Calculated properties

rev-vdW-DF2 predicts that CO₂ adsorbed on the Ru(101̄5) surface precovered with 8.9 × 10^14 O atoms/cm² (slab area 1.35 × 10⁻¹⁴ cm² per cell) (remark: the search may have missed a lower arrangement of the layer) has a longest O-C bond length in the adsorbate of 1.18 Å.